Computed values

r2SCAN+U gives Pu3LiCs4O12 (I4/m, tetragonal) a net spin moment (with spin-orbit coupling) of 4.68 μB per formula unit.
HSE06 hybrid DFT predicts that ZrNi2K2S4 (P-1, triclinic) has a calculated band gap of 0.7 eV.